[r2SCAN+U, at 300 K with vibrations] Mn2 O6 Pb1 (P-31m, #162): volume at 300 K with vibrations by r2SCAN+U = 10.84 Å³ per atom
[r2SCAN+U, at 300 K with vibrations] Li11 Mn13 O32 (C2/m, #12): volume at 300 K with vibrations by r2SCAN+U = 9.74 Å³ per atom
[r2SCAN+U+rVV10, at 300 K with vibrations] Br3 K1 Mn1 (Pnma, #62): volume at 300 K with vibrations by r2SCAN+U = 28.82 Å³ per atom
[r2SCAN+U, at 300 K with vibrations] Ba1 O17 V10 (C2/c, #15): volume at 300 K with vibrations by r2SCAN+U = 10.93 Å³ per atom
[r2SCAN+U, at 300 K with vibrations] F6 Mn1 Ni1 (R-3, #148): volume at 300 K with vibrations by r2SCAN+U = 11.74 Å³ per atom
[r2SCAN+U, at 300 K with vibrations] NiGeO3 (R-3): volume at 300 K with vibrations by r2SCAN+U = 9.75 Å³ per atom
[r2SCAN+U+rVV10, at 300 K with vibrations] Br8 Mn3 Na1 (C2/m, #12): volume at 300 K with vibrations by r2SCAN+U = 27.71 Å³ per atom
[r2SCAN+U, at 300 K with vibrations] NiAsO3 (P1): volume at 300 K with vibrations by r2SCAN+U = 12.16 Å³ per atom
[r2SCAN+U, at 300 K with vibrations] Mo1 O3 Y1 (Pnma, #62): volume at 300 K with vibrations by r2SCAN+U = 12.50 Å³ per atom